According to optB88-vdW//r2SCAN+rVV10, the reaction Hf(NMe2)4 → C8H23HfN4* + H* (by C-H scission; Hf(NMe2)4 = tetrakis(dimethylamido)hafnium) at a full inhibitor layer of thiophene (bound by thiophene → C4H3S* + ½ H2; 4.7 per nm²) on clean (111) surface of copper (simulation cell cross-section 1.48 nm²) (remark: not checked against measurements; an unconfirmed saddle; the inhibitors move aside, over an unknown barrier) has a TS energy relative to separated reactants of 1.21 eV and an energy barrier with respect to the adsorbed state of 1.93 eV.
According to rev-vdW-DF2//r2SCAN+rVV10, a neutral C atom on Si's site in Cl-passivated Si(001)-(2×1) (periodic surface cell, 2.36 nm²) (remark: r2SCAN+rVV10 missed its lab check) has an E_seg(9→1), top layer, negative = favourable of 0.76 eV, a segregation energy to the 2nd atomic layer from the 9th (negative = energetically favored) of -0.48 eV, an energy change on moving the atom from the ninth to the third layer, between dimer rows of 0.35 eV, a layer-9-to-layer-3 segregation energy, beneath-dimer-row position, negative values favour segregation of -0.42 eV, a ΔE(9→4) between dimer rows, negative when favorable of 0.24 eV and a segregation energy to the 4th atomic layer from the 9th, under a dimer row (negative = energetically favored) of -0.38 eV.
According to ωB97X-D3(BJ), gaseous Te(OH)2⁻ (doublet, anion of: dihydroxotellurium) has a Hirshfeld atomic charge of Te of -0.20 e, a Hirshfeld partial charge of each hydroxide ligand of -0.40 e, a Hirshfeld spin on Te of 0.77 and a Hirshfeld spin population on each OH ligand of 0.12.
At the RPBE level, pseudomorphic nickel on tungsten (110) (remark: the same calculation in r2SCAN+rVV10 missed its lab check on wetting) shows an incremental formation energy per atom of layer 1 vs. unstrained bulk metal (negative values indicate wetting) of -0.47 eV, a layer 2 addition energy per atom, relative to the equilibrium bulk metal of 0.41 eV, a layer 3 addition energy per atom, relative to the equilibrium bulk metal of 0.27 eV, an energy per unit area to cover the bare substrate with one monolayer taken from the bulk metal of -1.05 J/m², an E_b per atom at 1 ML vs. free atoms (positive = bound) of 4.61 eV and an energy change per atom on swapping the first monolayer with the substrate's outermost layer of 0.98 eV.
According to harmonic transition-state theory on r2SCAN+rVV10//rev-vdW-DF2, the formation of surface-bound Al(CH3) and acac fragments from Al(acac)(CH3) adsorbed on the Al/Rh-terminated (110) facet of RhAl (acac: acetylacetonate) (remark: the same calculation in rev-vdW-DF2 missed its lab check on barriers) has a log10 of the rate constant of the forward reaction in s⁻¹ at 200 °C of -2.3, a log10 of the rate constant of the forward reaction in s⁻¹ at 300 °C of 0.9, a log10 of the rate constant of the forward reaction in s⁻¹ at 400 °C of 3.2 and a log10 of the backward rate constant in site⁻¹ s⁻¹ at 300 °C and unit coverages of 7.2.
According to r²SCAN, a free-standing 1.07 nm thick (0001) film of Ru [P63/mmc] (5 atomic layers, with 7.9 H atoms/nm² adsorbed in an ordered layer on the top face) has a H height above the topmost atom of the film of 1.03 Å and a shortest H–Ru adsorbate–substrate distance of 1.87 Å.
According to vdW-DF2, RuCp2 adsorbed on bare Ti(0001) (coverage 0.84 per nm², intact) (remark: the same calculation in r2SCAN+rVV10 missed its lab check; partly dissociated, with a bond stretched by over 18%; at best metastable, as a reacted form is lower in r2SCAN+rVV10) has an adsorption energy (negative if bound) of -2.39 eV.
According to r2SCAN+rVV10 on r2SCAN geometries, an extra Al atom in hydrogenated amorphous silicon carbonitride (SiCN:H) with 21% H (mean over cells' lowest sites) (remark: not checked against measurements; the glass is a bond-switching model; the guest binds to a flaw of the glass in some cells; an electronic state is unsure) has a (+/0) thermodynamic transition level above the valence band edge of 1.02 eV.
At the r2SCAN+rVV10 level, iodine adatom on free-standing monolayer hexagonal BN (remark: the conduction band edge is a weakly bound state; such values missed their lab check) shows a (+/0) thermodynamic transition level below the conduction band edge of 6.10 eV and a (0/-) thermodynamic transition level below the conduction band edge of 2.95 eV.
According to r²SCAN, a Ga atom (neighbours O at 1.84, 1.84 and 1.90 Å; H at 1.55 Å; nearest metal Ga at 2.81 Å; 1.55 Å from the defect) at an O vacancy holding one H (charge 0; as H on metal; the missing O was bonded to 3 Ga; nearest metals Ga at 1.7 Å, Ga at 2.0 Å, Ga at 2.1 Å, Ga at 3.4 Å and Ga at 3.6 Å) in a-In–Ga–Zn–O with cation ratio In:Ga:Zn = 1:3:2 (remark: not checked against measurements; a learned potential made the glass; this method's Ga and In couplings were 30 to 70% too small in two measured radicals; the isotropic part lacks core polarization; this form is never the stable one in HSE06) has an isotropic hyperfine parameter for ⁶⁹Ga of 349 MHz, a smallest-magnitude principal value of the ⁶⁹Ga hyperfine tensor of 333 MHz, a ⁶⁹Ga HFC tensor principal value of intermediate magnitude of 334 MHz and a ⁶⁹Ga hyperfine principal value (largest in magnitude) of 382 MHz.
According to rev-vdW-DF2, the H-transfer step from adsorbed CH3NHCHC to the Ni(111) surface, CH3NHCHC* → CH2NHCHC* + H* (remark: not checked against measurements) has a reaction energy for separately adsorbed reactants and products of 0.15 eV.
At the r²SCAN level, an O atom (bonded to 2 In and 1 Ga; 2.66 Å from the defect) at interstitial H (charge +1; as a hydroxyl; nearest metals In at 2.6 Å, In at 2.7 Å, In at 2.7 Å, Zn at 2.8 Å and Ga at 3.2 Å) in a-In–Ga–Zn–O with cation ratio In:Ga:Zn = 2:1:1 (remark: not checked against measurements; a learned potential made the glass; without the cell's charged background, about 0.2 eV higher per unit of positive charge; with the core hole its sign may differ) shows an initial-state O 1s core-level shift (CLS) from the mean O binding energy in the defect-free film of -0.04 eV and an initial-state O 1s core-level binding energy shift relative to the same atom in the defect-free structure of 0.26 eV.
At the LAK on r2SCAN geometries level, a Zn atom (neighbours O at 1.92, 1.94 and 1.99 Å; nearest metal Ga at 2.90 Å; 4.47 Å from the defect) with the most spin in its sphere at an O vacancy holding one H (charge 0; as H on metal; the missing O was bonded to 3 In and 1 Ga; nearest metals Ga at 1.7 Å, In at 2.0 Å, In at 2.3 Å, In at 2.5 Å and Ga at 3.4 Å) in amorphous InGaZnO4 (remark: a learned potential made the glass; this form is never the stable one in HSE06) shows a local s spin magnetization inside the PAW sphere of 0.080 electrons, a p-electron spin moment of the atom within its PAW sphere of 0.066 electrons and an on-site d spin population (PAW sphere) of -0.005 electrons.
At the DFT-LDA level, wurtzite GaN with Sc on 25% of the cation sites ((0001) film at -1% biaxial strain, one quasi-random Ga36Sc12N48 cell, uniform polarization reversal through the layered hexagonal structure) (remark: the same calculation in r2SCAN+rVV10 missed its lab check; real films switch at far lower fields) shows an intrinsic coercive field from max. dE/dP along the path, forward switching of 34.4 MV/cm and an ideal coercive field from the steepest point of the switching energy profile, backward of 34.5 MV/cm.
At the PBE0-D3(BJ)//ωB97X-D3(BJ) level, the electron-induced heterolytic cleavage TaH2Cl → TaHCl⁺ + H⁻ in the gas phase (remark: not checked against measurements) shows a thermochemical threshold E_th(0 K) of 10.02 eV.
At the r2SCAN+rVV10 level, antipolar orthorhombic (Pbca) ZrO2 with Sr on 3.12% of the cation sites and compensating vacancies on 1.56% of the O sites (clamped to the polar phase's (001) plane at +3% biaxial strain, in its own lowest orientation, one quasi-random Zr31SrO63 cell) (remark: not checked against measurements) shows a pseudocubic short-axis length of 4.923 Å, an intermediate pseudo-cubic cell parameter of 5.218 Å and a longest cell edge in the pseudocubic setting of 5.440 Å.